First-principles data

## non-crystalline In–Ga–Zn oxide with [In]:[Ga]:[Zn] = 3:2:1, O atom (bonded to 2 In and 1 Ga at 1.85 to 2.28 Å), quenched structure 6, no defects
r2SCAN with semicore states results
remark: such values missed their lab check; a learned potential made the glass
C_Q(¹⁷O): 5.15 MHz

## freestanding (100)-oriented Hf0.5Zr0.5O2 thin film 6 cation layers thick, cut from the ferroelectric orthorhombic Pca2_1 phase, polar c axis, alternate Hf and Zr layers, 1 × 2 in-plane cell, bare surfaces, 2 Lu-for-Hf substitution and 1 O vacancy per 51 Å² cell, dopants in the next-to-outermost cation plane at the face that had the lower vacuum level before doping
r2SCAN+rVV10 results
remark: not checked against measurements; the doped film is only metastable; the k-mesh can miss a band edge; 4f levels left out
ionisation energy at the face with the higher vacuum level before doping: 7.59 eV
IE at the face with the lower vacuum level in the undoped film: 7.92 eV
electron affinity of the surface that had the higher vacuum level before doping: 4.08 eV
EA of the face with the lower vacuum level before doping: 4.41 eV
calculated electronic band gap (counting any surface states): 3.51 eV